Simulation summary

When a (10-10)-cut slab of Pd4Cu3Ga2 (about 7 Å thick (on the ordered crystal's own axes), with Mn for the outermost Cu) is calculated with HSE (remark: doubtful), the spin polarisation near the Fermi level is 4.08 %.
When the point defect Mg_Ag in Co2AgAl (P-6m2, No. 187) (1 in 9) is calculated with r²SCAN (remark: doubtful), the spin polarisation near the Fermi level is -37.53 %, the net spin moment of the cell is 24.71 μB and the largest spin moment on one atom is 1.525 μB.
We ran r2SCAN+rVV10 on the TaFeB4(11-20) surface (P6/mmm, No. 191) (4.6 Å film) and found that its spin polarisation near the Fermi level is -2.29 % and its largest spin moment on one atom is 2.093 μB.
We ran r²SCAN on the IrRhCoAl3(110) surface (P4mm, No. 99) (4.2 Å film) and found that its spin polarisation near the Fermi level is -5.56 % and its largest spin moment on one atom is 1.597 μB.
We ran GGA-PBEsol on the Co3Cu5(11-20) surface (R-3m, No. 166) (6.2 Å film) (remark: doubtful) and found that its spin polarisation near the Fermi level is -60.88 %.
We ran HSE on a (010)-cut slab of MnPdTe4 (about 8 Å thick ({11-20} on the underlying hexagonal axes), with Ni for the outermost Mn) and found that its spin polarisation near the Fermi level is 19.50 % and its largest spin moment on one atom is 3.793 μB.
When the (11-20) surface of FeCo7 (P-6m2) (6.1 Å film) is calculated with HSE, the spin polarisation near the Fermi level is 11.64 % and the largest spin moment on one atom is 3.315 μB.
When Ni substituting for Pd in HfCoPdIn (F-43m) (1 in 8) is calculated with TM (remark: doubtful: the average over energy may be far from the value at the Fermi level itself, and can even change the other way), the spin polarisation near the Fermi level is -11.84 %.
We ran BEEF-vdW on the (010) surface of MnFe2Ni3 (Amm2) (5.2 Å film) (remark: doubtful) and found that its spin polarisation near the Fermi level is -55.19 %.
We ran HSE on the point defect Cl_O in fluorite plutonia (1 in 16) (remark: doubtful) and found that its spin polarisation near the Fermi level is 100 %.
When vanadium at the Ti position (site 1 of 2) in Ti3Sn (I4/mmm, No. 139) (1 in 27) is calculated with r²SCAN, the spin polarisation near the Fermi level is 11.14 %, the net spin moment of the cell is 1.678 μB and the largest spin moment on one atom is 2.211 μB.
When the Fe6Ga(0001) surface (R-3m, No. 166) (17.1 Å film) is calculated with r²SCAN (remark: doubtful), the spin polarisation near the Fermi level is -21.30 %.
When the point defect Zn_Ni (site 1 of 3) in MgNi2O4 (C2/m, No. 12) (1 in 8) is calculated with r²SCAN, the spin polarisation near the Fermi level is 93.37 %, the net spin moment of the cell is 6 μB and the largest spin moment on one atom is 0.886 μB.
We ran r²SCAN on Mn2VCr3W2O16 (Imm2, No. 44) (remark: not the ground state) and found that its spin polarisation near the Fermi level is 97.55 %, its largest spin moment on one atom is 3.748 μB and its energy of mixing from MnCr2WO8 and MnV2WO8 in the Cmmm structure is -9.943 meV/atom.
When the point defect V_B^0 in Ti2FeRh5B2 (P4/mbm, No. 127) (40-atom cell) is calculated with r2SCAN+rVV10 (remark: doubtful), the spin polarisation near the Fermi level is -9.40 % and the net spin moment of the cell is 20.33 μB.
We ran r²SCAN on Fe substituting for Co (site 1 of 5) in Mn3Co5Ni2 (P4mm) (20% Fe) (remark: not the ground state; doubtful) and found that its spin polarisation near the Fermi level is -45.56 % and its net spin moment of the cell is 21.38 μB.
When the (001) surface of Fe4Pd4Ni (I4/mmm) (7.2 Å film) is calculated with GGA-PBEsol (remark: doubtful), the spin polarisation near the Fermi level is -63.98 %.
We ran r²SCAN on CaFe2BiO6 (R3, No. 146) (remark: doubtful) and found that its spin polarisation near the Fermi level is 26.02 %.
We ran r2SCAN+rVV10 on Fe substituting for V in MoVSe3Te (P3m1) (1 in 4) (remark: doubtful: the run may have ended in a false, metastable or unconverged electronic or spin state) and found that its spin polarisation near the Fermi level is -0.33 %, its net spin moment of the cell is 2.947 μB and its largest spin moment on one atom is 1.548 μB.
When the Fe5Co3PdNi(110) surface (P4mm, No. 99) (7.6 Å film) is calculated with vdW-DF (remark: doubtful), the spin polarisation near the Fermi level is -58.75 %.
When the (001) surface of TiNiP (Pnma) (6.9 Å film) is calculated with HSE, the spin polarisation near the Fermi level is 13.89 % and the largest spin moment on one atom is 1.200 μB.
When the point defect Cd_Pd in PdNi7 (Fm-3m, No. 225) (1 in 4) is calculated with HSE (remark: doubtful: the average over energy may be far from the value at the Fermi level itself, and can even change the other way), the spin polarisation near the Fermi level is -52.81 %.
We ran GGA-PBEsol on the CeIr2Ge2(100) surface (P4/nmm, No. 129) (8.4 Å film) and found that its spin polarisation near the Fermi level is 2.51 % and its largest spin moment on one atom is 0.061 μB.
When the point defect Li_Au (11-fold site) in CoAu2In2 (P3m1, No. 156) (1 in 12) is calculated with HSEsol (remark: doubtful), the spin polarisation near the Fermi level is -16.74 % and the net spin moment of the cell is 11.63 μB.
When the (100) surface of Co2Cu5 (Immm) (3.7 Å film) is calculated with MS0 (remark: doubtful), the spin polarisation near the Fermi level is -40.22 %.
We ran HSE on Sm substituting for Ce in CeMnNi4 (F-43m) (1 in 4) (remark: doubtful: the run may have ended in a false, metastable or unconverged electronic or spin state) and found that its spin polarisation near the Fermi level is -10.95 % and its net spin moment of the cell is 28.35 μB.
When MnAu5Ni6 (Pmm2, No. 25) is calculated with GGA-PBEsol, the spin polarisation near the Fermi level is -23.83 %.
We ran HSE on the MgMnAu2(110) surface (P4/mmm, No. 123) (6.8 Å film) (remark: doubtful) and found that its spin polarisation near the Fermi level is -31.86 %.
We ran GGA-PBEsol on Pd substituting for V in Mg2VO4 (Fd-3m) (1 in 4) and found that its spin polarisation near the Fermi level is 27.97 %.
We ran GGA-PBEsol on the point defect V_In^0 in FeNi2InC (P4/mmm, No. 123) (30-atom cell) (remark: not the ground state) and found that its spin polarisation near the Fermi level is -3.93 %.
We ran r²SCAN on the point defect Fe_Pt (site 2 of 5) in VPt12Pd3 (P4/mmm, No. 123) (4.17% Fe) and found that its spin polarisation near the Fermi level is 1.24 %, its net spin moment of the cell is 10.54 μB and its largest spin moment on one atom is 3.606 μB.
We ran HSE on the point defect Si_Al (site 3 of 4) in NiCu3Al2 (P3m1, No. 156) (25% Si) and found that its spin polarisation near the Fermi level is -0.96 % and its largest spin moment on one atom is 1.215 μB.